First-principles data

Calculations on Ge<sub>6</sub>SiC (space group P3m1) with DFT-HSE06 yield a calculated band-gap energy of 0.00 eV.
Calculations on Pd<sub>3</sub>Fe<sub>7</sub> (space group C2/m) (ferromagnetic configuration) with DFT (LDA) yield a calculated band-gap energy of 0.00 eV.
With DFT-HSE06, we obtain for Mn<sub>3</sub>Pt<sub>5</sub> (space group P2/m) ((001) biaxial strain, ε = -1%) a calculated band-gap energy of 0.00 eV.
Calculations on Na<sub>5</sub>InF<sub>8</sub> (space group R-3m) with HSE12 yield a calculated band-gap energy of 7.33 eV.
With r2SCAN0, we obtain for Cd<sub>2</sub>GaBiO<sub>6</sub> (space group R3) a calculated band-gap energy of 2.51 eV.
With BLYP, we obtain for LaRu2Si (space group Cmcm) a calculated band-gap energy of 0.00 eV.
Calculations on Mo<sub>2</sub>IrO<sub>6</sub> (space group P-3m1) (at a pressure of 10 GPa) with DFT-HSE06 (remark: not the ground state) yield a calculated band-gap energy of 0.00 eV.
With r2SCANh, we obtain for Cu2GeSeS2 (space group Cc) a calculated band-gap energy of 0.83 eV.
Calculations on Sr<sub>4</sub>Au<sub>3</sub>Sb (space group I4/mmm) ((001) biaxial strain, ε = -2%) with DFT-HSE06 yield a calculated band-gap energy of 0.00 eV.
With DFT-HSE06, we obtain for gamma-molybdenum monocarbide (under +3.6% shear between [0001] and [11-20]) a calculated band-gap energy of 0.00 eV. As measured, unstrained MoC (NaCl type, Fm-3m) has a band gap of 0 eV (a metal, no gap).
With evGW@r2SCAN, we obtain for HfAl2F8 (space group C2/m) a calculated band-gap energy of 7.58 eV.
With DFT-r2SCAN, we obtain for Mo2As2P (space group Imm2) (Imm2 order with 30% unlike pairs) a calculated band-gap energy of 0.00 eV.
With DFT-PBEsol, we obtain for Mo3Co3Al2 (space group R32) a calculated band-gap energy of 0.00 eV.
With DFT-r2SCAN, we obtain for Hf<sub>3</sub>ZrIn<sub>2</sub>C<sub>2</sub> (space group P-6m2) a calculated band-gap energy of 0.00 eV.
With evGW0@r2SCAN, we obtain for Ga<sub>5</sub>Al<sub>3</sub>Te<sub>3</sub>Se<sub>5</sub> (space group P3m1) (at a pressure of 0.5 GPa) a calculated band-gap energy of 1.42 eV.
With WC, we obtain for TiN (titanium mononitride) (space group P-6m2) (lattice fixed to that of MoN) a calculated band-gap energy of 0.00 eV. As measured, unstrained TiN (phase not stated) has a band gap of 0 eV (metallic, no gap).
Calculations on MnS<sub>6</sub>F<sub>2</sub> (space group C2/m) with LDA+U yield a calculated band-gap energy of 1.18 eV.
With r2SCAN+rVV10, we obtain for YGaI<sub>2</sub>Cl<sub>2</sub> (space group P-1) a calculated band-gap energy of 1.94 eV.
With LC-ωPBE, we obtain for SO<sub>3</sub> (sulfuric anhydride) (space group P-42<sub>1</sub>c) a calculated band-gap energy of 13.48 eV.
With r2SCAN+rVV10, we obtain for C<sub>12</sub>H<sub>12</sub>CrO<sub>6</sub> (space group R3) (at a pressure of 1.5 GPa) a calculated band-gap energy of 3.59 eV.
With HISS+SOC, we obtain for MgHg<sub>4</sub>SeTe<sub>4</sub> (space group Imm2) a calculated band-gap energy of 0.51 eV.
With DFT (LDA), we obtain for LiVSe<sub>2</sub> (space group R3m) ((0001) biaxial strain, ε = +0.75%) a calculated band-gap energy of 0.48 eV.
With DFT-HSE06, we obtain for Ag2HgSnSTe3 (space group Cc) a calculated band-gap energy of 0.34 eV.
Calculations on Pt<sub>3</sub>AgCu<sub>4</sub> (space group Pmm2) (uniaxial strain ∥ [010]: -1%) with optB88-vdW yield a calculated band-gap energy of 0.00 eV.
With DFT-PBEsol, we obtain for TiMnPt<sub>2</sub> (space group P4/mmm) (lattice fixed to that of ZrMnPt<sub>2</sub>) (remark: doubtful) a calculated band-gap energy of 0.00 eV.
Calculations on C12H9NOS2 (space group P21/c) with HSE06+D3 yield a calculated band-gap energy of 3.64 eV.
With MS2, we obtain for C<sub>12</sub>H<sub>18</sub>Cd<sub>2</sub>Cl<sub>4</sub>N<sub>6</sub>Te<sub>2</sub> (space group P-1) a calculated band-gap energy of 2.26 eV.
With HISS, we obtain for MnB (manganese monoboride) (space group I4<sub>1</sub>/amd) a calculated band-gap energy of 0.00 eV. Experiment gives MnB (Pnma) a band gap of 0 eV (a metal, no gap).
Calculations on PdCoNi<sub>2</sub>Si<sub>8</sub> (space group R-3m) (at a pressure of 6 GPa) with rSCAN yield a calculated band-gap energy of 0.00 eV.
Calculations on AuAg<sub>2</sub>Sn<sub>3</sub> (space group P6<sub>3</sub>/mmc) (lattice fixed to that of AuCu<sub>2</sub>Sn<sub>3</sub>) with DFT (LDA) yield a calculated band-gap energy of 0.00 eV.
With DFT-r2SCAN, we obtain for MgCd<sub>3</sub>S<sub>2</sub>Se<sub>2</sub> (space group R3m) ((0001) biaxial strain, ε = +2%) a calculated band-gap energy of 0.68 eV.
Calculations on Zr<sub>3</sub>TaCr<sub>8</sub> (space group R3m) with DFT-PBEsol yield a calculated band-gap energy of 0.00 eV.